Task: estimate the r2SCAN on HSE06 geometries result for a gallium–vacancy defect pair (Ga_Al–v_N) in wurtzite AlN [P63mc] (charge -2, spin 1/2, about Cs symmetry, nucleus: N with 3 Al at 1.85 to 1.86 Å and 1 Ga at 2.06 Å, 4.3 Å from the atom with the most spin, mean of 2 alike) (remark: in a test radical the isotropic part was over 25% off the all-electron value).
Answer: ¹⁴N Fermi contact hyperfine constant 9.78 MHz and dipolar hyperfine coupling T of ¹⁴N (A∥ = A_iso + 2T) 1.09 MHz